monoclinic Li2LaBiSe2S2 in P2/m, No. 10 by r²SCAN => electron effective mass m* 0.39 m0
cubic HgInBr in F-43m, No. 216 by r²SCAN => formation energy from the elements -0.5 eV atom⁻¹